DFT results

ZnO (P63mc) with Ga on 2.78% of the Zn sites (1.2×10²¹ cm⁻³), periodic array of neutral dopants, at the undoped r2SCAN lattice, no spin-orbit coupling
functional: LAK on r2SCAN geometries
remark: not checked against measurements
EF − EC (rigid-band approximation, undoped host at the same electron concentration): 1.181 eV
Fermi-level DOS of the undoped crystal in the rigid-band approximation (RBA) at the same electron density n: 2e+21 per eV per cm³